bare Ta(110), C atom (in C5H12AlO; bonded to 3 H and Al) of reacted AlMe2(OiPr) (split into C5H12AlO (on Ta) and H (on Ta)), coverage 0.81 per nm² by r2SCAN ΔSCF on r2SCAN+rVV10 geometries (remark: not checked against measurements; other products may be lower) → initial-state part of the C 1s shift (relative to C bonded to 3 H and Al in gaseous AlMe2(OiPr), after adding the adsorbate-free surface's work function) 0.96 eV